Compound & Space group & Case & Theory & Remark & Result \\
\hline
HfTeF2 & P4/mmm & +1% biaxial strain in the (001) plane & PET-MAD-S 1.6 (machine-learned potential) & - & elastic strain energy 3.357 meV atom⁻¹; mean in-plane stress σ∥ (positive = tensile) 2.188 GPa \\
monoclinic F2LiRb & C2/c, No. 15 & uniaxial strain ∥ [100]: +2% & GGA-PBEsol & - & elastic strain energy 0.952 meV atom⁻¹; stress along the uniaxial loading direction (positive for tension) 0.983 GPa \\
CuAu-I ordered As2GaIn & P-4m2, No. 115 & +3% uniaxial deformation along [110], cell otherwise fixed & LDA & doubtful: it includes the strain energy of another functional's geometry & elastic strain energy 14.46 meV atom⁻¹ \\
pyrochlore lanthanum dititanate & - & uniaxial strain ∥ [110]: -3% & GGA-PBE & - & elastic strain energy 9.144 meV atom⁻¹; stress along the uniaxial loading direction (positive for tension) -7.460 GPa \\